We ran r2SCAN meta-GGA on the Ga2ZnIrBa (101) surface (space group P4/mmm) (BaIrGa-terminated, with ZnGa beneath) and found that its work function is 3.05 eV. When the (10-10) surface of LaI (space group P63/mmc) (ending in I over 2 La) is calculated with r2SCAN+rVV10, the work function is 2.64 eV. We ran r2SCAN meta-GGA on the CoMn3B4 (100) surface (space group Pm) (terminated by half a plane of MnB, with CoB beneath) and found that its work function is 4.48 eV. When the VGa2O4 (011) surface (space group Imma) (Ga-terminated, with O beneath) is calculated with r2SCAN meta-GGA, the work function is 3.63 eV.